reaction Ru(chd)(CO)3* → Ru(chd)(CO)2* + CO* on Ru(10-15), chd: 1,3-cyclohexadiene
functional: rev-vdW-DF2
remark: this method missed its lab check; it probably has a faster way to split
forward activation barrier from the adsorbed reactant: 0.07 eV
saddle-point energy with respect to the gaseous reactant: -4.00 eV

the reaction COH* → CO* + H* on Mo(110)
functional: rev-vdW-DF2
remark: this method missed its lab check
forward activation barrier from the adsorbed reactant: 0.88 eV